compound; symmetry; case; method; result
C15 NbCr2; Fd-3m; +1.2% uniaxial strain along [110]; WC; density of states within about 0.2 eV of the Fermi level 1.173 states/eV per atom
Ag2CdGeS2Te2; Fmm2; -; optB88-vdW; density of states within about 0.2 eV of the Fermi level 0.079 states/eV per atom
tetragonal BaNi2As2; -; -; optB86b-vdW; density of states within about 0.2 eV of the Fermi level 0.759 states/eV per atom
Al5P3BiSb; R3m; +1.8% shear strain between [1-100] and [0001]; AM05; density of states within about 0.2 eV of the Fermi level 0.074 states/eV per atom
orthorhombic TiTaMoAl; Pmmm; -; hybrid DFT (HSE06); "density of states within about 0.2 eV of the Fermi level 0.660 states/eV per atom; mean Fermi velocity 3.924 10⁵ m/s"
tetragonal ZrAu2Zn; P4/mmm; -; hybrid DFT (HSE06); "density of states within about 0.2 eV of the Fermi level 0.476 states/eV per atom; mean Fermi velocity 7.316 10⁵ m/s"
VZrCrRu; P4mm; -; DFT-PBEsol; "density of states within about 0.2 eV of the Fermi level 0.773 states/eV per atom; mean Fermi velocity 3.511 10⁵ m/s; spin polarisation near the Fermi level -7.55 %; shear modulus (Hill average) 61.56 GPa; Young's modulus (Hill average) 167.8 GPa; elastic constant C11 347.4 GPa"
tetragonal LaPdGe2Si; I4mm; +2% biaxial strain in the (100) plane; AM05; "density of states within about 0.2 eV of the Fermi level 0.258 states/eV per atom; mean in-plane stress, positive in tension 2.585 GPa"
orthorhombic TiPd martensite; -; -; BEEF-vdW; "density of states within about 0.2 eV of the Fermi level 1.319 states/eV per atom; mean Fermi velocity 2.744 10⁵ m/s"
rhombohedral Na5Ga2; R-3m; -; DFT (LDA); density of states within about 0.2 eV of the Fermi level 0.459 states/eV per atom
Pd2CuZn6; P-62m; -; vdW-DF3-opt2; density of states within about 0.2 eV of the Fermi level 0.261 states/eV per atom
tetragonal MgYZr2C; P4/mmm; -; DFT (LDA); density of states within about 0.2 eV of the Fermi level 0.768 states/eV per atom
trigonal Hf3GeSn2; P3m1; -; WC; density of states within about 0.2 eV of the Fermi level 0.579 states/eV per atom
hexagonal ScTiN; P-6m2; -; MS1; density of states within about 0.2 eV of the Fermi level 0.403 states/eV per atom
Zr2PdPt3Al2; P3m1; on the lattice of Zr2PdNi3Al2; HISS; density of states within about 0.2 eV of the Fermi level 0.384 states/eV per atom
cubic PdAl; P2_13; +2.25% shear strain between [110] and [001]; DFT (r2SCAN); "density of states within about 0.2 eV of the Fermi level 0.254 states/eV per atom; energy relative to the unstrained cell 1.625 meV/atom; shear stress 1.621 GPa"